crystal	space group	functional	calculated onset above band gap [eV]	onset of direct absorption at 10 per μm [eV]	direct absorption at 589 nm [per μm]	efficiency of an ideal solar cell 0.5 μm thick by direct absorption [%]
calcium silver fluoride Ca₂AgF₆	P4₂/mnm, tetragonal	r2SCAN shifted to the HSE06 gap	0.00	3.28	0.00	2.5